Simulation summary

InP, Sn$_\text{In}$–V$_\text{In}$ pair, lowest formation energy configuration for each q by r2SCAN => transition level above valence band (-1/-2) 0.49 eV, pressure coefficient of the transition level's height above the valence band (-1/-2) -26 meV/GPa, pressure coefficient of the transition level's depth below the conduction band (-1/-2) 111 meV/GPa
Al$_{7}$BN$_{8}$ (Cm), Mn$_\text{i}$ center, alloy with an ordered atomic arrangement by r2SCAN with HSE06 band edges (remark: a lower state may be missing; less sure for a partly filled d or f shell; an unsure finite-size correction; the host's gap may be too narrow) => transition level above valence band (+4/+3) 0.37 eV, transition level below conduction band (+4/+3) 4.71 eV, transition level above valence band (+3/+2) 1.04 eV, transition level below conduction band (+3/+2) 4.04 eV
baddeleyite-type HfO$_{2}$, Si$_\text{Hf}$–W$_\text{Hf}$ pair, μ$_{tot}$(q = +1) = 1 μB, μ$_{tot}$(q = 0) = 2 μB, q = +1 in a metastable atomic configuration by r2SCAN (remark: this method missed its lab check) => transition level above valence band (+1/0) 2.67 eV, transition level below conduction band (+1/0) 1.91 eV
InAlP2 (indium aluminum phosphide) (P-4m2), Bi incorporated on the Al sublattice by DD-RSH-CAM (remark: spin-orbit coupling matters here, and is left out) => transition level above valence band (+2/+1) 0.51 eV, transition level below conduction band (+2/+1) 1.87 eV, transition level above valence band (+1/0) 1.02 eV, transition level below conduction band (+1/0) 1.36 eV
β-Ga$_{2}$O$_{3}$ (C2/m), Fe$_\text{Ga}$–H$_\text{i}$ pair, lowest formation energy configuration for each q by HSE06 (remark: not checked against measurements) => transition level above valence band (+1/0) 3.07 eV, pressure coefficient of the transition level's height above the valence band (+1/0) 11 meV/GPa, pressure coefficient of the transition level's depth below the conduction band (+1/0) 36 meV/GPa
ordered Ga$_{0.75}$Al$_{0.25}$P (P$\bar{4}$3m), Ir$_\text{Al}$ center, alloy with an ordered atomic arrangement by DD-RSH-CAM (remark: spin-orbit coupling matters here, and is left out; less sure for a partly filled d or f shell; a charge may not be stable; a lower state may be missing) => transition level above valence band (+2/+1) 0.30 eV, transition level below conduction band (+2/+1) 2.08 eV
4H-SiC, Ru$_\text{i}$ center, overall spin moment 0 μB when the defect charge is 0, 1 μB when it is -1 by DD-r2SCAN (remark: one charge is never the lowest (negative U)) => transition level above valence band (0/-1) 2.26 eV, transition level below conduction band (0/-1) 1.24 eV
ZnO, As$_\text{O}$ center, overall spin moment 1 μB when the defect charge is 0, 0 μB when it is -1 by DD-r2SCAN => transition level above valence band (0/-1) 2.43 eV, transition level below conduction band (0/-1) 0.92 eV [lab value: ZnO (P63mc): defect level above the valence band 164 meV (for As, As-related acceptor, deeper of two, photoluminescence), defect level above the valence band 180 meV, or 0.18 eV (for As, acceptor, from temperature dependence of photoluminescence)]
C on S's site beside a vacancy of S across the layer in free-standing monolayer 2H-WS2 by dielectric-dependent range-separated hybrid r2SCAN (remark: a charge is only barely stable; such values missed their lab check) => transition level above valence band (+1/0) 0.13 eV, transition level below conduction band (+1/0) 2.80 eV, transition level relative to the vacuum level (+1/0) -6.30 eV
ordered Mg$_{0.125}$Zn$_{0.875}$Se (F$\bar{4}$3m), Ga$_\text{Zn}$ center, ordered-alloy host, Wyckoff position 24g, coordinated by 4 Se atoms (mean bond length 2.46 Å) by DD-RSH-CAM (remark: a lower state may be missing; this method missed its lab check) => transition level above valence band (+1/-1) 3.04 eV, transition level below conduction band (+1/-1) 0.16 eV
ordered Ga$_{0.25}$Al$_{0.75}$P (P$\bar{4}$3m), Li$_\text{Ga}$ center, alloy with an ordered atomic arrangement by DD-RSH-CAM (remark: a charge may not be stable) => transition level above valence band (+4/0) 0.27 eV, transition level below conduction band (+4/0) 2.19 eV
ordered Mg$_{0.75}$Cd$_{0.25}$Te (P$\bar{4}$3m), As$_\text{Mg}$ center, alloy with an ordered atomic arrangement by G0W0 from r2SCAN + r2SCAN+rVV10 relaxation energies (remark: spin-orbit coupling matters here, and is left out; a charge may not be stable; the host's gap may be too narrow; not converged with the cell's size; not checked against measurements) => transition level above valence band (-1/-2) 3.19 eV
P on Cl's site in free-standing monolayer BiOCl by r2SCAN+rVV10 + spin-orbit coupling (remark: depends on the cell's size; the same atoms are lower as another defect; one charge is never the lowest in HSE06 (negative U); such values missed their lab check) => transition level above valence band (+1/0) 1.48 eV, transition level below conduction band (+1/0) 1.37 eV, transition level relative to the vacuum level (+1/0) -6.26 eV
F on S's site in free-standing monolayer SnS (puckered) by rev-vdW-DF2 (remark: such values missed their lab check) => transition level above valence band (-1/-2) 2.08 eV, transition level below conduction band (-1/-2) -0.57 eV, transition level relative to the vacuum level (-1/-2) -2.71 eV, transition level above valence band (+1/-1) 1.26 eV, transition level below conduction band (+1/-1) 0.25 eV, transition level relative to the vacuum level (+1/-1) -3.53 eV
alpha-Al$_{2}$O$_{3}$, C$_\text{O}$–V$_\text{O}$ pair, overall spin moment 1 μB when the defect charge is +3, 0 μB when it is +2 by HISS (remark: it has rearranged away from the named sites; one charge is never the lowest (negative U); this method missed its lab check) => transition level above valence band (+3/+2) 2.85 eV, transition level below conduction band (+3/+2) 6.60 eV
bixbyite In$_{2}$O$_{3}$ (Ia$\bar{3}$), Sn$_\text{In}$–V$_\text{O}$ pair, In site with 6 O ligands, mean bond length 2.19 Å, net spin moment 0 μB when the charge is +3 and 1 μB when it is +2 by DD-r2SCAN (remark: one charge is never the lowest (negative U); the pair isn't bound at some charges) => transition level above valence band (+3/+2) 2.72 eV, transition level below conduction band (+3/+2) 0.80 eV